Ca₂Ni₄Ge₃As (space group P4mm, No. 99) was studied in DFT (r2SCAN), where its mean Bader basin volume (Ca) equals 13.2 Å³, its mean Bader basin volume (Ni) equals 14.3 Å³, its mean Bader basin volume (Ge) equals 19.5 Å³ and its mean Bader basin volume (As) equals 21.4 Å³.

Within r2SCAN+rVV10, Na3LiPa2Se6 (space group C2/m) is found to have a mean Bader basin volume (Na) of 9.6 Å³, a mean Bader basin volume (Li) of 4.3 Å³, a mean Bader basin volume (Pa) of 21.2 Å³ and a mean Bader basin volume (Se) of 38.5 Å³.

Ag₃ZnCr₈Se₁₆ (space group R3m, No. 160) was studied in DFT (r2SCAN), where its mean Bader basin volume (Ag) equals 22.3 Å³, its mean Bader basin volume (Zn) equals 15.3 Å³, its mean Bader basin volume (Cr) equals 10.8 Å³ and its mean Bader basin volume (Se) equals 27.1 Å³.

TiNb₃Al₄ (space group Pmn2₁, No. 31) was studied in DFT (r2SCAN), where its mean Bader basin volume (Ti) equals 12.0 Å³, its mean Bader basin volume (Nb) equals 19.6 Å³ and its mean Bader basin volume (Al) equals 15.4 Å³.

Sc2Te (space group Pnma) was studied in DFT (r2SCAN), where its mean Bader basin volume (Sc) equals 16.6 Å³ and its mean Bader basin volume (Te) equals 37.1 Å³.

Ca₃Pu₂TaN₆ (space group C2/m, No. 12) was studied in DFT (r2SCAN), where its mean Bader basin volume (Ca) equals 12.1 Å³, its mean Bader basin volume (Pu) equals 16.9 Å³, its mean Bader basin volume (Ta) equals 10.7 Å³ and its mean Bader basin volume (N) equals 14.7 Å³.

K₂GaSb₂ (space group Pnma, No. 62) was studied in r2SCAN+rVV10, where its mean Bader basin volume (K) equals 23.9 Å³, its mean Bader basin volume (Ga) equals 25.4 Å³ and its mean Bader basin volume (Sb) equals 51.3 Å³.

Y₅Zn₂Te₂ (space group Cmce, No. 64) was studied in r2SCAN+rVV10, where its mean Bader basin volume (Y) equals 18.3 Å³, its mean Bader basin volume (Zn) equals 31.9 Å³ and its mean Bader basin volume (Te) equals 41.2 Å³.

YHfRu₂ (space group Fm3̄m, No. 225) was studied in DFT (r2SCAN), where its mean Bader basin volume (Y) equals 13.2 Å³, its mean Bader basin volume (Hf) equals 14.1 Å³ and its mean Bader basin volume (Ru) equals 22.4 Å³.

Within DFT (r2SCAN), ZnBeS₂ (space group Pna2₁, No. 33) is found to have a mean Bader basin volume (Zn) of 12.7 Å³, a mean Bader basin volume (Be) of 2.0 Å³ and a mean Bader basin volume (S) of 26.3 Å³.

Within DFT (r2SCAN), Ta₃Mn₈In (space group P3m1, No. 156) is found to have a mean Bader basin volume (Ta) of 16.4 Å³, a mean Bader basin volume (Mn) of 13.1 Å³ and a mean Bader basin volume (In) of 17.7 Å³.

Gd₃Mg₂Au₃Al (space group Amm2, No. 38) was studied in DFT (r2SCAN), where its mean Bader basin volume (Gd) equals 19.2 Å³, its mean Bader basin volume (Mg) equals 7.9 Å³, its mean Bader basin volume (Au) equals 37.8 Å³ and its mean Bader basin volume (Al) equals 15.6 Å³.

BaCu₃Te₃ (space group P6₃/m, No. 176) was studied in r2SCAN+rVV10, where its mean Bader basin volume (Ba) equals 25.1 Å³, its mean Bader basin volume (Cu) equals 15.8 Å³ and its mean Bader basin volume (Te) equals 36.3 Å³.

Within DFT (r2SCAN), V₄ZnC₂Sb (space group P6̄m2, No. 187) is found to have a mean Bader basin volume (V) of 9.7 Å³, a mean Bader basin volume (Zn) of 18.6 Å³, a mean Bader basin volume (C) of 11.4 Å³ and a mean Bader basin volume (Sb) of 22.0 Å³.

Within DFT (r2SCAN), Mg₃Pd₄Ga₄ (space group Immm, No. 71) is found to have a mean Bader basin volume (Mg) of 6.1 Å³, a mean Bader basin volume (Pd) of 24.5 Å³ and a mean Bader basin volume (Ga) of 16.9 Å³.

Within r2SCAN+rVV10, Tl2ThBr6 (space group P21/c) is found to have a mean Bader basin volume (Tl) of 31.7 Å³, a mean Bader basin volume (Th) of 21.0 Å³ and a mean Bader basin volume (Br) of 38.9 Å³.

Within DFT (r2SCAN), Pt2Au13 (space group P-1) is found to have a mean Bader basin volume (Pt) of 17.3 Å³ and a mean Bader basin volume (Au) of 17.2 Å³.

Within DFT (r2SCAN), Ag4AlSn (space group P4/mmm) is found to have a mean Bader basin volume (Ag) of 19.2 Å³, a mean Bader basin volume (Al) of 9.8 Å³ and a mean Bader basin volume (Sn) of 22.7 Å³.

Within r2SCAN+rVV10, Na₂Pb₂InBr₇ (space group Imm2, No. 44) is found to have a mean Bader basin volume (Na) of 9.8 Å³, a mean Bader basin volume (Pb) of 24.5 Å³, a mean Bader basin volume (In) of 39.2 Å³ and a mean Bader basin volume (Br) of 41.5 Å³.

Fe₃Co₄Ir (space group P4/mmm, No. 123) was studied in DFT (r2SCAN), where its mean Bader basin volume (Fe) equals 10.7 Å³, its mean Bader basin volume (Co) equals 11.2 Å³ and its mean Bader basin volume (Ir) equals 17.8 Å³.

Within DFT (r2SCAN), LaMg₂PtSn (space group I4mm, No. 107) is found to have a mean Bader basin volume (La) of 24.2 Å³, a mean Bader basin volume (Mg) of 7.2 Å³, a mean Bader basin volume (Pt) of 40.5 Å³ and a mean Bader basin volume (Sn) of 40.5 Å³.

ordered CaSe₀.₇₅S₀.₂₅ (space group P4/mmm, No. 123) was studied in r2SCAN+rVV10, where its mean Bader basin volume (Ca) equals 13.6 Å³, its mean Bader basin volume (Se) equals 37.1 Å³ and its mean Bader basin volume (S) equals 34.6 Å³.

Within r2SCAN+rVV10, Ba₂CuZrS₅ (space group Cmc2₁, No. 36) is found to have a mean Bader basin volume (Ba) of 25.1 Å³, a mean Bader basin volume (Cu) of 13.3 Å³, a mean Bader basin volume (Zr) of 12.8 Å³ and a mean Bader basin volume (S) of 28.4 Å³.

Sr2Mo3As3 (space group P-6m2) was studied in DFT (r2SCAN), where its mean Bader basin volume (Sr) equals 20.8 Å³, its mean Bader basin volume (Mo) equals 15.1 Å³ and its mean Bader basin volume (As) equals 31.4 Å³.